First-principles data

Compound  Space group  Theory  Bulk modulus B [GPa]
W4PdSi5  P4/mmm  PBEsol  227
NbTiSi2  Pmn2_1  PBEsol  177